DFT results

Within PET-OMAD-S (machine-learned potential), TiPt2Al5 [I4/mmm] is found to have a volume of 15.0 Å³ per atom.

Within r²SCAN, Zr5Al2Ge3 [R-3m] is found to have a volume of 21.4 Å³ per atom.